First-principles data

low-density non-crystalline InGaZnO$_4$ (mass density 5.53 g/cm³), O atom (bonded to 1 Ga and 2 Zn at 1.81 to 1.93 Å), sample 8, generated by quenching, no defect introduced / DFT (r2SCAN) (remark: such values missed their lab check; a learned potential made the glass) / quadrupole coupling C_Q of ¹⁷O: 4.35 MHz / field-gradient asymmetry η: 0.78